Simulation summary

the RPA on parting layers (on PBEsol's orbitals, with r2SCAN+rVV10's spacing and relaxation) gives the lead lanthanum bromide PbLa₂Br₂ (space group P-3m1) a RPA exfoliation energy of 10.5 meV Å⁻².
the RPA on parting layers (on PBEsol's orbitals, with r2SCAN+rVV10's spacing and relaxation) predicts that SnSO₄ (space group P-1) has a RPA exfoliation energy of 15.2 meV Å⁻².